fluorine-terminated m-ZrO₂(1̄11) with a F surface density of 18.0 nm⁻², reaction Zr* + 4 F* + 2 HNMe2(g) → Zr vacancy + ZrF2(NMe2)2(g) + 2 HF(g) at a top Zr atom (originally bonded to 6 F; already out on the surface, 6.4 Å from its lattice site), rebuilt surface, 1.33 nm² simulation cell | HSE06-D3(BJ)//r²SCAN+rVV10 (remark: r2SCAN+rVV10 missed its lab check on which materials etch; the surface has many rebuilt forms, and lower ones may exist; the surface is metastable, as it has a lower form) | ΔE_overall per atom removed: 4.65 eV
(101̄0)-oriented LaCl₃ surface, reaction La* + 3 Cl* + 2 HI(g) → La vacancy + LaClI2(g) + 2 HCl(g) at a top La atom (originally bonded to 8 Cl), 1.96 nm² surface cell | HSE06-D3(BJ)//r²SCAN+rVV10 (remark: r2SCAN+rVV10 missed its lab check on which materials etch) | ΔE_overall per atom removed: 5.07 eV
(101̄4)-oriented MnCl₂ surface, reaction Mn* + 2 Cl* + CH3CN(g) → Mn vacancy + MnCl2(CH3CN)(g) at a top Mn atom (originally bonded to 5 Cl), 1.58 nm² surface cell | HSE06-D3(BJ)//r²SCAN+rVV10 (remark: not checked against measurements) | ΔE_overall per atom removed: 2.15 eV
CdF2(111), reaction Cd* + 2 F* + 2 HCl(g) → Cd vacancy + CdCl2(g) + 2 HF(g) at a top Cd atom (originally bonded to 7 F), 1.50 nm² cell | RPBE//r²SCAN+rVV10 (remark: r2SCAN+rVV10 missed its lab check on which materials etch) | ΔE_overall per atom removed: 0.90 eV
α-AlF3(01-12) at its sixfold site, reaction Al* + 3 F* + 2 HI(g) → Al vacancy + AlFI2(g) + 2 HF(g) at a top Al atom (originally bonded to 6 F), 1.92 nm² cell | HSE06-D3(BJ)//r²SCAN+rVV10 (remark: r2SCAN+rVV10 missed its lab check on which materials etch) | ΔE_overall per atom removed: 5.71 eV
(1̄11)-oriented HfF₄ surface, reaction Hf* + 4 F* + 2 Hacac(g) → Hf vacancy + HfF2(acac)2(g) + 2 HF(g) at a top Hf atom (originally bonded to 6 F), 1.78 nm² surface cell | rev-vdW-DF2//r²SCAN+rVV10 (remark: r2SCAN+rVV10 missed its lab check on which materials etch) | ΔE_overall per atom removed: 2.00 eV
six-coordinated surface site of ScF₃(100), reaction Sc* + 3 F* + HI(g) → Sc vacancy + ScF2I(g) + HF(g) at a top Sc atom (originally bonded to 6 F), 1.62 nm² surface cell | rev-vdW-DF2//r²SCAN+rVV10 (remark: r2SCAN+rVV10 missed its lab check on which materials etch; includes a rearrangement of the surface; the vacancy's form may be peculiar to r2SCAN+rVV10) | ΔE_overall per atom removed: 4.59 eV
NiF₂(s) (P42/mnm), etch reaction NiF2(s) + TMEDA(g) → NiF2(TMEDA)(g) (TMEDA = tetramethylethylenediamine) | r²SCAN+rVV10 (remark: another spin state is close in energy) | ΔE_overall per atom removed: 1.16 eV